α-AlF3(01-12) plus one AlF3 unit, ligand transfer F* + Al(C2H5)3 → C2H5* + AlF(C2H5)2, which hands C2H5 to the added Al atom (originally bonded to 5 F), surface unit cell of 1.92 nm² by r2SCAN+rVV10 -> d(C–Al) of the new bond in the product 1.92 Å